formula  system  functional  result
single gas-phase pair of neutral Sc and Sr atoms  lowest electronic state identified  scalar-relativistic r2SCAN  energy of the next electron configuration found above the lowest (1.3 Å apart) 0.38 eV; energy of the next electron configuration found above the lowest (1.4 Å apart) 0.65 eV; energy of the next electron configuration found above the lowest (1.5 Å apart) 0.43 eV; energy of the next electron configuration found above the lowest (1.6 Å apart) 0.81 eV; energy of the next electron configuration found above the lowest (1.8 Å apart) 0.40 eV; energy of the next electron configuration found above the lowest (2 Å apart) 0.09 eV
single gas-phase pair of neutral Sb and Ba atoms  lowest electronic state identified  scalar-relativistic r2SCAN  energy of the next electron configuration found above the lowest (0.35 Å apart) 0.65 eV; energy of the next electron configuration found above the lowest (0.6 Å apart) 0.24 eV; energy of the next electron configuration found above the lowest (0.8 Å apart) 0.27 eV; energy of the next electron configuration found above the lowest (0.9 Å apart) 0.26 eV; energy of the next electron configuration found above the lowest (1 Å apart) 0.69 eV; energy of the next electron configuration found above the lowest (1.1 Å apart) 0.47 eV